monoclinic ZrO2 in P21/c, substitutional Ru on the Zr site, charge -1, spin 1/2, about C1 symmetry, nucleus: Zr with 7 O at 2.05 to 2.29 Å, 3.33 Å from the atom with the most spin
functional: DD-PBE0 on HSE06 geometries
remark: not checked against measurements
⁹¹Zr quadrupole coupling constant C_Q: -26.4 MHz

HfZrO4 in Pc, substitutional Si on the Hf site next to substitutional W on the Hf site, polar orthorhombic phase, Hf and Zr in alternate (001) planes, charge -1, spin 3/2, about C1 symmetry, nucleus: Zr with 7 O at 2.05 to 2.28 Å, 3.42 Å from the atom with the most spin
functional: r²SCAN on HSE06 geometries
remark: not checked against measurements
⁹¹Zr quadrupole coupling constant C_Q: 14.2 MHz